Simulation summary

rSCAN predicts that a two-dimensional structure of SnGe3Se4 (+1.6% biaxial strain in its plane) (remark: doubtful: it relaxed to a cell whose proportions differ from the given one's by over 8%) has an ionisation energy of 5.1 eV.
rSCAN predicts that a two-dimensional structure of GaTeCl has an ionisation energy of 6.9 eV.
HSE06@PBE gives a two-dimensional structure of CdSeMoO6 an ionisation energy of 9.7 eV.
r2SCAN meta-GGA gives a two-dimensional structure of tungsten telluride (WTe2) an ionisation energy of 4.9 eV.
DFT (PBEsol) predicts that a two-dimensional structure of lead tin oxide PbSnO2 (-0.75% uniaxial strain along a shortest lattice vector) (remark: doubtful) has an ionisation energy of 5.7 eV.
DFT (PBEsol) predicts that a sheet of Mn2AsPO6 (remark: not the ground state; doubtful) has an ionisation energy of 4.6 eV.
DFT (PBEsol) gives a two-dimensional structure of tin platinum selenide SnPtSe4 (+3% biaxial strain in its plane) an ionisation energy of 5.7 eV.
DFT (PBE) gives a two-dimensional structure of TiMo3S6Se2 (remark: doubtful) an ionisation energy of 5.8 eV.
HSE06@PBE gives a two-dimensional structure of Sb8Se6Te5S (+2% biaxial strain in its plane) (remark: doubtful) an ionisation energy of 4.8 eV.
DFT (PBEsol) predicts that a two-dimensional structure of hafnium diselenide (HfSe2) (-0.5% biaxial strain in its plane) has an ionisation energy of 6.3 eV.
HSE06@PBE predicts that a two-dimensional structure of Sb4S3SeTe2 (remark: doubtful) has an ionisation energy of 5.4 eV.
DFT (PBEsol) predicts that a two-dimensional structure of platinum diselenide (PtSe2) (+2.4% uniaxial strain in its plane, at right angles to a shortest lattice vector, other dimensions held) has an ionisation energy of 5.7 eV.
DFT (PBEsol) gives a two-dimensional structure of Zr2S3Se (-0.8% biaxial strain in its plane) an ionisation energy of 6.6 eV.
PBE+D3 gives a two-dimensional structure of cadmium tin oxide CdSnO2 (remark: doubtful) an ionisation energy of 3.6 eV.
r2SCAN meta-GGA gives a two-dimensional structure of zirconium(IV) sulfide (ZrS2) an ionisation energy of 6.8 eV.
HSE06 hybrid DFT predicts that a sheet of CoCl2 has an ionisation energy of 8.1 eV.
DFT (PBE) gives a sheet of PbO (-1% biaxial strain in its plane) an ionisation energy of 4.6 eV.
DFT (PBE) predicts that a two-dimensional structure of magnesium tin bromide Mg2SnBr6 (-0.8% biaxial strain in its plane) has an ionisation energy of 6.3 eV.
DFT (PBEsol) gives a two-dimensional structure of GeSc2Te4 an ionisation energy of 5.3 eV.
PW91 predicts that a two-dimensional structure of zirconium titanium tin sulfide ZrTi2SnS8 has an ionisation energy of 6.2 eV.
DFT-LDA predicts that a sheet of In2TeSe (remark: doubtful) has an ionisation energy of 5.7 eV.
DFT (PBEsol) gives a two-dimensional structure of germanium monoselenide (GeSe) (on the lattice of GeS) an ionisation energy of 3.5 eV.
DFT-LDA gives a two-dimensional structure of Si3H (+1% biaxial strain in its plane) an ionisation energy of 4.8 eV.
HSE06@PBE gives a two-dimensional structure of thallous sulfide (Tl2S) an ionisation energy of 5.0 eV.